Simulation summary

clean Nb(110) surface after uptake of 1.1 F atoms/nm², reaction 1/2 F2(g) → F(surface), 0.92 nm² slab cell / RPBE//r²SCAN+rVV10 (remark: r2SCAN+rVV10 missed its lab check) / integral reaction energy at this coverage, averaged from zero coverage: -4.32 eV
HF-loaded (6.1 per nm²) GaN(101̄0) with one NH₂ bound to each top Ga and one H bound to each top N, reaction HF(g) → HF(surface, split or whole), 0.99 nm² slab cell / rev-vdW-DF2//r²SCAN+rVV10 (remark: not checked against measurements) / integral reaction energy at this coverage, averaged from zero coverage: -1.30 eV / mean ΔE_rxn from 4.1 nm⁻² up to this coverage: -1.39 eV
diamond(100)-(2×1), with one H on each dimer atom, after replacing 11.9 H per nm² by Cl, reaction H(surface) + 1/2 Cl2(g) → Cl(surface) + 1/2 H2(g), 1.01 nm² cell / r²SCAN+rVV10 (remark: this method missed its lab check on metals) / integral reaction energy at this coverage, averaged from zero coverage: 0.54 eV
clean Ru(101̄0) surface after uptake of 1.1 F atoms/nm², reaction 1/2 F2(g) → F(surface), 0.92 nm² slab cell / rev-vdW-DF2//r²SCAN+rVV10 (remark: r2SCAN+rVV10 missed its lab check; r2SCAN+rVV10's magnetism here may be an artefact) / integral reaction energy at this coverage, averaged from zero coverage: -3.36 eV
initially bare Rh(100), after adsorbing 0.9 N per nm², reaction N(g) → N(surface), 1.15 nm² cell / r²SCAN+rVV10 (remark: this method missed its lab check; its electronic state is in doubt) / integral reaction energy at this coverage, averaged from zero coverage: -5.50 eV
HCl-dosed hydroxylated m-ZrO₂(001), 7.5 bridging OH/nm² before dosing and 7.5 HCl/nm² adsorbed, reaction HCl(g) → HCl(surface, split or whole), 1.07 nm² slab cell / RPBE//r²SCAN+rVV10 (remark: not checked against measurements; a rebuilt layer, which a real surface needn't reach) / integral reaction energy at this coverage, averaged from zero coverage: -0.30 eV / mean ΔE_rxn from 5.6 nm⁻² up to this coverage: 0.23 eV
Ge(111), with one H on each top Ge atom, after replacing 0.8 H per nm² by F, reaction H(surface) + 1/2 F2(g) → F(surface) + 1/2 H2(g), 1.25 nm² cell / HSE06//r²SCAN+rVV10 (remark: r2SCAN+rVV10 missed its lab check on metals) / integral reaction energy at this coverage, averaged from zero coverage: -3.13 eV
initially bare W(110), after adsorbing 7.1 I per nm², reaction 1/2 I2(g) → I(surface), 0.85 nm² cell / RPBE//r²SCAN+rVV10 (remark: r2SCAN+rVV10 missed its lab check) / integral reaction energy at this coverage, averaged from zero coverage: -1.45 eV / mean ΔE_rxn from 4.7 nm⁻² up to this coverage: -0.55 eV